Calculated properties

## InSe3Si (space group P-31m, trigonal)
r2SCAN+rVV10 with the gap of HSE06, with independent particles results
highest principal long-wave refractive index: 2.89
energy of the single oscillator that stands for its dispersion: 4.7 eV

## Hf3Zr4GeO16 (space group P-4)
r2SCAN with the gap of HSE06, with independent particles results
highest principal long-wave refractive index: 2.13
energy of the single oscillator that stands for its dispersion: 10.3 eV

## B6BaO10 (space group P21, monoclinic)
r2SCAN with the gap of HSE06, with independent particles results
highest principal long-wave refractive index: 1.73
energy of the single oscillator that stands for its dispersion: 15.4 eV

## MgP2S6Zn (space group P-31c, trigonal)
r2SCAN with the gap of HSE06, with independent particles results
highest principal long-wave refractive index: 2.53
energy of the single oscillator that stands for its dispersion: 6.7 eV

## O2Si (space group Ibam, orthorhombic)
r2SCAN with the gap of HSE06, with independent particles results
highest principal long-wave refractive index: 1.51
energy of the single oscillator that stands for its dispersion: 15.3 eV

## AlB2GaO6 (space group P2/c, monoclinic)
r2SCAN with the gap of HSE06, with independent particles results
highest principal long-wave refractive index: 1.78
energy of the single oscillator that stands for its dispersion: 13.8 eV

## Sr3Ca3HfSn5O18 (space group P21/m)
r2SCAN with the gap of HSE06, with independent particles results
highest principal long-wave refractive index: 1.96
energy of the single oscillator that stands for its dispersion: 10.0 eV

## gamma-B3BiO6 (space group P21/c, monoclinic)
r2SCAN with the gap of HSE06, with independent particles results
highest principal long-wave refractive index: 2.00
energy of the single oscillator that stands for its dispersion: 9.7 eV

## LuScAl2O6 (lutetium scandium aluminum oxide) (space group Pmn21, orthorhombic)
r2SCAN with the gap of HSE06, with independent particles results
highest principal long-wave refractive index: 1.93
energy of the single oscillator that stands for its dispersion: 11.6 eV

## LiScP2S6 (space group P-31c)
r2SCAN with the gap of HSE06, with independent particles results
highest principal long-wave refractive index: 2.52
energy of the single oscillator that stands for its dispersion: 6.2 eV

## GaAlO3 (gallium aluminum oxide) (space group R-3, rhombohedral)
r2SCAN with the gap of HSE06, with independent particles results
highest principal long-wave refractive index: 1.82
energy of the single oscillator that stands for its dispersion: 12.8 eV

## CaN2Si (space group Pna21, orthorhombic)
r2SCAN with the gap of HSE06, with independent particles results
highest principal long-wave refractive index: 2.07
energy of the single oscillator that stands for its dispersion: 8.9 eV